Simulation summary

With DFT (PBEsol), we obtain for NaInTe2 (I4/mcm, tetragonal) (remark: doubtful: it includes the strain energy of another functional's geometry) a formation energy of -0.5 eV/atom.

Calculations on NbSiAs (P4/nmm, tetragonal) with DFT (PBE) yield a formation energy of -0.6 eV/atom.

With DFT (r2SCAN), we obtain for InAlO3 (P63/mmc, hexagonal) (remark: doubtful: it includes the strain energy of another functional's geometry) a formation energy of -2.6 eV/atom.

With DFT (PBEsol), we obtain for SnSi5C6 (Pm, monoclinic) a formation energy of 0.0 eV/atom.

Calculations on MnPtAs (F-43m, cubic) (magnetic ordering: ferromagnetic) with MS2 yield a formation energy of -0.3 eV/atom.

With PBE+U, we obtain for SrGdMn2O6 (Cmmm) a formation energy of -2.7 eV/atom.

Calculations on K3TaBi2O9 (P4/mmm, tetragonal) with DFT (PBEsol) yield a formation energy of -1.7 eV/atom.

With SevenNet-0 (machine-learned potential), we obtain for scandium orthotantalate (Pc, monoclinic) a formation energy of -3.2 eV/atom.

With DFT (PBEsol), we obtain for Ga2Al4NP5 (P3m1, trigonal) a formation energy of -0.4 eV/atom.

Calculations on ordered PbS0.25Se0.25Te0.5 (C2/m, monoclinic) with PET-OMAD-S (machine-learned potential) yield a formation energy of -0.4 eV/atom.

Calculations on CdZnGe2O6 (R3) with DFT (PBEsol) yield a formation energy of -1.6 eV/atom.

Calculations on Cs2AuInI6 (P4/mmm, tetragonal) with PET-OMAD-S (machine-learned potential) yield a formation energy of -0.9 eV/atom.

Calculations on Ca2ScBiO6 (P4/mmm, tetragonal) with DFT (PBE) yield a formation energy of -2.2 eV/atom.

With DFT (PBEsol), we obtain for WTiO4 (P-421m, tetragonal) a formation energy of -2.5 eV/atom.

With DFT (PBE), we obtain for FeAsP (P41212) a formation energy of 0.0 eV/atom.

With DFT (LDA), we obtain for Rb2Li2AsBr (R3m) a formation energy of -0.8 eV/atom.

Calculations on Cu2Br3 (R-3c) with DFT (PBEsol) yield a formation energy of -0.4 eV/atom.

With PET-OMat-S (machine-learned potential), we obtain for IrCu (P4/mmm) a formation energy of 0.3 eV/atom.

With rSCAN, we obtain for Ag8S (Immm, orthorhombic) (relaxed from the Imm2 structure) (remark: doubtful: it includes the strain energy of another functional's geometry) a formation energy of 0.2 eV/atom.

Calculations on PtPdIr2Si4 (Pm, monoclinic) with PET-OMat-S (machine-learned potential) yield a formation energy of -0.7 eV/atom.

With DFT (PBEsol), we obtain for V4CrN5 (I4/m) a formation energy of -1.1 eV/atom.

Calculations on Li2ZnTiO4 (P-6m2, hexagonal) with DFT (r2SCAN) (remark: doubtful: it includes the strain energy of another functional's geometry) yield a formation energy of -2.4 eV/atom.

With DFT (PBEsol), we obtain for ordered HgS0.75Se0.25 (P3m1, trigonal) a formation energy of -0.2 eV/atom.

Calculations on Y3ScP4 (Pm-3m, cubic) with PET-MAD-S 1.6 (machine-learned potential) yield a formation energy of -1.8 eV/atom.